Computed values

cesium scandium molybdenum oxide CsScMo2O8 [P-3m1], point defect Ta_Mo, 1/6 substitution / DFT-r2SCAN (remark: doubtful: the cell's symmetry or starting geometry may have kept it from a lower structure) / calculated widest gap near the Fermi level: 4.003 eV / calculated gap between filled and empty levels: 0.000 eV
intermetallic Zr4MoIn3 [P4/mmm], point defect Ta_Zr (13-fold site), 1/16 substitution / WC / density of states within about 0.4 eV of the Fermi level: 0.657 states/eV per atom
lithium copper chloride Li3CuCl4 [R3m], point defect O_Cl (site 4 of 4), 1/16 substitution / DFT-r2SCAN / lattice constant a: 3.788 Å / lattice constant c: 37.40 Å / mean distance from the doped site to its 4 nearest neighbours: 1.849 Å / change in volume per atom: -3.286 %
intermetallic CaPdBi, (110)-oriented film, thickness t ≈ 7 Å / DFT-r2SCAN (remark: doubtful) / density of states within about 0.2 eV of the Fermi level: 0.785 states/eV per atom